elementary step SiCl2I* → SiCl2* + I* on the Ni-terminated (100) surface of δ-Ni2Si (axes b < a < c) / harmonic transition-state theory on optB88-vdW//rev-vdW-DF2 (remark: the same calculation in rev-vdW-DF2 missed its lab check on barriers) / log10 of the backward rate constant in s⁻¹ (300 °C, per site at unit coverages) 7.8
reaction AlH2(acac)* → AlH(acac)* + H* on Al/Co-terminated CoAl(110), acac: acetylacetonate / harmonic transition-state theory on optB88-vdW//rev-vdW-DF2 (remark: the same calculation in rev-vdW-DF2 missed its lab check on barriers) / log10 of the backward rate constant in s⁻¹ (300 °C, per site at unit coverages) 12.1 / log10 of the reaction probability per collision from the gas (300 °C) 0.0